Computed values

crystal  system  theory  remark  log10 of the defect's own diffusion coefficient in cm²/s at 300 °C (along [001])  log10 of the surface mass-transport diffusivity δD in cm³/s at 100 °C (along [001], stoichiometric crystal)  log10 of the surface mass-transport diffusivity δD in cm³/s at 300 °C (along [001], stoichiometric crystal)  log10 of the surface mass-transport diffusivity δD in cm³/s at 400 °C (along [001], stoichiometric crystal)
single zirconium atom adsorbed on the Si-terminated (130) facet of ZrSi2 in the C49 structure  ideal cut, lowest-energy termination  r2SCAN + transition-state theory with r2SCAN vibrations  this method missed its lab check on pure metals' adatoms; its lowest form is Si vacancy plus Si adatom plus Zr adatom; a lower path may exist; may depend on the cell's size; uses lower magnetic states in which it wasn't relaxed; this ideal face wouldn't be stable in equilibrium  -10.9  -46.1  -33.2  -29.7